DFT results

formula	space group	method	result
RbCu₃Se₂	P3̄m1	r2SCAN+rVV10	shortest Cu–Se bond length 2.29 angstrom; shortest Rb–Se bond length 3.41 angstrom
Ba₈AgZn₂	C2/m	r2SCAN	volume dependence of the magnetic moment, ∂ln m/∂ln V 3.43; inverse volume compressibility 11.8 GPa